PdCu3Zn4 in I4/mmm by r²SCAN → formation energy -0.22 eV/atom
BiPa in Fm-3m, spin-paired calculation by r²SCAN → formation energy -0.13 eV/atom